DFT results

* ordered Ga0.5Al0.5As0.5Sb0.5 [Pmm2]: r²SCAN+D4+SOC (remark: doubtful: it includes the strain energy of another functional's geometry) formation energy -0.4 eV per atom
* Sc3IrRhSn [I4/mmm]: PBEsol formation energy -0.9 eV per atom
* MgHgBeS3 [P3m1]: r2SCAN formation energy -0.9 eV per atom
* K4SnPbSe2Te2 [Pm]: PET-OMAD-S (machine-learned potential) formation energy -0.8 eV per atom
* Y5PtAu4 [P4/mmm]: r²SCAN+SOC (remark: doubtful: it includes the strain energy of another functional's geometry) formation energy -1.0 eV per atom
* AuAsO4 [I-4]: r²SCAN+D3(BJ) formation energy -0.8 eV per atom
* Ca4ZrPd5 [P4/mmm]: r²SCAN+D3(BJ)-ATM formation energy -0.7 eV per atom
* AlB7N4P4 [Cm]: r²SCAN+D3(BJ) formation energy -0.4 eV per atom
* In2Bi3Sb [P-6m2]: PBEsol formation energy 0.0 eV per atom
* Ca2GaAl2 [C2/m]: PBEsol formation energy -0.3 eV per atom
* Ta2Co3Ru [R-3m]: PBEsol formation energy -0.2 eV per atom
* Fe2Ni3 [C2/m]: optB86b-vdW (remark: doubtful: it includes the strain energy of another functional's geometry) formation energy 0.0 eV per atom
* Au2Zn3 [P-3m1]: r²SCAN+D3(BJ) formation energy -0.2 eV per atom
* CaZnO2 [Pnma]: r2SCAN formation energy -2.4 eV per atom
* SiO2 [C2/m]: PBEsol formation energy -2.8 eV per atom; vs experiment: SiO2 (phase not stated): formation enthalpy = -910.9 kJ/mol (298 K)
* Hf3TaSe8 [P2/m], 2D form, number of layers: 1: r²SCAN+D3(BJ) formation energy -1.3 eV per atom